Simulation summary

crystal & case & theory & remark & result \\
\hline
dimerized Si(100)-(2×1) with one terminal Si-H bond per dimer atom & etch step (*Si)2(*SiH)SnH + HCl(g) → (*Si)2SnHCl + *SiH2 (HCl breaking the Sn-Si dimer bond; Sn in place of the reacting Si atom), 1.18 nm² cell & transition-state theory on HSE06-D3(BJ)//r2SCAN+rVV10 with a ωB97M-V cluster correction & r2SCAN+rVV10 missed its lab check on barriers & log10 of the rate of crossing the barrier in s⁻¹ (from the gas at 1 Torr, per free site, 25 °C) -18.3; log10 of the rate of crossing the barrier in s⁻¹ (from the gas at 1 Torr, per free site, 250 °C) -9.0; log10 of the rate of crossing the barrier in s⁻¹ (from the gas at 1 Torr, per free site, 600 °C) -3.9; log10 of the rate constant of crossing the barrier in s⁻¹ (from the adsorbed state, 25 °C) -11.8 \\
amorphous SiO$_2$ with a surface F coverage of 4.1 nm⁻² & etch step (*O)2SiF2 + COF2(g) → (*O)SiF3 + *OCOF (COF2 breaking the Si-O back bond), at the Si that starts bonded to F at 1.56, F at 1.58, O at 1.60 and O at 1.61 Å, whose 1.61 Å bond breaks, 1.45 nm² cell & transition-state theory on HSE06-D3(BJ)//r2SCAN+rVV10 with a CCSD(T) cluster correction & r2SCAN+rVV10 missed its lab check on barriers; one patch of a glass that a learned potential made; one site of one small amorphous model; the surface is metastable, as it has a lower form & log10 of the rate of crossing the barrier in s⁻¹ (from the gas at 1 Torr, per free site, 25 °C) -29.3; log10 of the rate of crossing the barrier in s⁻¹ (from the gas at 1 Torr, per free site, 250 °C) -16.5; log10 of the rate of crossing the barrier in s⁻¹ (from the gas at 1 Torr, per free site, 600 °C) -9.4; log10 of the rate constant of crossing the barrier in s⁻¹ (from the adsorbed state, 25 °C) -23.2; log10 of the rate constant of crossing the barrier in s⁻¹ (from the adsorbed state, 250 °C) -8.6; log10 of the rate constant of crossing the barrier in s⁻¹ (from the adsorbed state, 600 °C) -0.9 \\
Si$_{0.5}$Ge$_{0.5}$(100)(2×1)-H with all dimer atoms singly H-terminated & reaction Si-H* + TiCl4 → Si-TiCl3* + HCl (ligand exchange on a hydrogen-ended surface), 1.22 nm² cell & transition-state theory on HSE06-D3(BJ)//r2SCAN+rVV10 with a CCSD(T) cluster correction & not checked against measurements; one random arrangement of the alloy & log10 of the rate of crossing the barrier in s⁻¹ (from the gas at 1 Torr, per free site, 100 °C) -12.9; log10 of the rate of crossing the barrier in s⁻¹ (from the gas at 1 Torr, per free site, 200 °C) -9.7; log10 of the rate of crossing the barrier in s⁻¹ (from the gas at 1 Torr, per free site, 300 °C) -7.7; log10 of the rate of crossing the barrier in s⁻¹ (from the gas at 1 Torr, per free site, 400 °C) -6.2; log10 of the rate constant of crossing the barrier in s⁻¹ (from the adsorbed state, 100 °C) -8.6; log10 of the rate constant of crossing the barrier in s⁻¹ (from the adsorbed state, 200 °C) -4.0 \\